Al3W2V in P4/mmm | r2SCAN+SOC | calculated E_gap: 0.0 eV